## Al$_3$YN$_4$ (Cm, No. 8), Rh incorporated on the Y sublattice, an ordered alloy
HSE06 results
r$_{min}$(Rh–N), charge state q = -1: 2.11 Å
displacement of Rh from the lattice site in charge state -1: 0.16 Å
r$_{min}$(Rh–N), charge state q = -2: 2.08 Å
displacement of Rh from the lattice site in charge state -2: 0.38 Å